Computed values

Calculations on NiAu2CuSn2 intermetallic (Immm) (at p = 8 GPa) with DFT-HSE06 yield a lowest zone-center optical phonon frequency (negative if imaginary) of 51.46 1/cm.
With SOGGA, we obtain for BaNi2Si (barium nickel silicide) (Pmmn) a ΔEf of -0.49 eV atom⁻¹.
With DFT-r2SCAN, we obtain for AuCu2SbSe4 (I-42m) a cell volume per atom of 24.0 Å3/atom.
With DFT-r2SCAN, we obtain for Sc2C3N6 (R-3c) a cell volume per atom of 13.5 Å3/atom.
With vdW-DF2, we obtain for L10 FeNi (P4/mmm) (biaxial ε∥ = +1.5%, (110) plane) a lowest zone-center optical phonon frequency (negative if imaginary) of 160.3 1/cm.
With DFT-r2SCAN, we obtain for PdAu3 intermetallic (Fmmm) a cell volume per atom of 16.8 Å3/atom.
With DFT-PBEsol, we obtain for Be2TeSe (Cmmm) a polycrystalline P-wave velocity of 4.739 km/s, a transverse elastic wave velocity in the polycrystal of 2.577 km/s and a Debye temperature ΘD from the average sound velocity of 313.8 K.
With SOGGA11, we obtain for Rh2GeSb (Pmc21) a calculated band-gap energy of 0.00 eV.